| Compound | Symmetry | Case | Method | Remark | Result |
|---|---|---|---|---|---|
| lanthanum hafnate pyrochlore | - | He in an interstitial position | r2SCAN | - | binding energy (BE) of one additional He atom -0.92 eV; volume occupied by a single inserted He atom 2.8 Å³; He-induced change in net cell magnetic moment (one atom added) 0.00 μB |
| KNa3GeNb2TeO12 | R3 | interstitial He | r2SCAN | - | binding energy (BE) of one additional He atom -1.24 eV; volume occupied by a single inserted He atom 4.8 Å³; He-induced change in net cell magnetic moment (one atom added) 0.00 μB |
| ScRh3Ge2 | P63/mmc, #194 | He in an interstitial position | r2SCAN | - | binding energy (BE) of one additional He atom -2.73 eV; volume occupied by a single inserted He atom 7.5 Å³; He-induced change in net cell magnetic moment (one atom added) 0.00 μB |
| Al2HfO5 | P2/m | interstitial He | r2SCAN | - | binding energy (BE) of one additional He atom -0.34 eV; volume occupied by a single inserted He atom 2.3 Å³; He-induced change in net cell magnetic moment (one atom added) 0.00 μB |
| Zr12Al3N4 | Pmm2 | interstitial He | r2SCAN | - | binding energy (BE) of one additional He atom -1.46 eV; volume occupied by a single inserted He atom 4.5 Å³; He-induced change in net cell magnetic moment (one atom added) 0.00 μB |
| Ta2Nb4SbS7 | Pm, #6 | He in an interstitial position | r2SCAN | - | binding energy (BE) of one additional He atom 0.00 eV; volume occupied by a single inserted He atom 0.3 Å³; He-induced change in net cell magnetic moment (one atom added) 0.00 μB |
| CsHf4Ta2N9 | P-1 | interstitial He | r2SCAN | - | binding energy (BE) of one additional He atom -0.02 eV; volume occupied by a single inserted He atom 0.4 Å³; He-induced change in net cell magnetic moment (one atom added) 0.00 μB |
| CaNi7Al8 | R3m, #160 | He in an interstitial position | r2SCAN | in a cell of 48 atoms | binding energy (BE) of one additional He atom -0.66 eV; volume occupied by a single inserted He atom 2.4 Å³ |
| Ta6Ir5Pt2Sn4Sb3 | C2, #5 | He in an interstitial position | r2SCAN | in a cell of 20 atoms | binding energy (BE) of one additional He atom -0.64 eV; volume occupied by a single inserted He atom 2.0 Å³ |
| Hf3S4 | P63/m, #176 | He in an interstitial position | r2SCAN | - | binding energy (BE) of one additional He atom 0.00 eV; volume occupied by a single inserted He atom 0.3 Å³; He-induced change in net cell magnetic moment (one atom added) 0.00 μB |
| KBaHf6N9 | P312 | interstitial He | r2SCAN | - | binding energy (BE) of one additional He atom -0.14 eV; volume occupied by a single inserted He atom 0.7 Å³; He-induced change in net cell magnetic moment (one atom added) 0.00 μB |
| NaVN2 | R3, #146 | He in an interstitial position | r2SCAN | - | binding energy (BE) of one additional He atom -0.06 eV; volume occupied by a single inserted He atom 0.4 Å³; He-induced change in net cell magnetic moment (one atom added) 0.00 μB |
| La2Hf3N6 | C2/m, #12 | He in an interstitial position | r2SCAN | - | binding energy (BE) of one additional He atom -0.37 eV; volume occupied by a single inserted He atom 1.1 Å³; He-induced change in net cell magnetic moment (one atom added) 0.00 μB |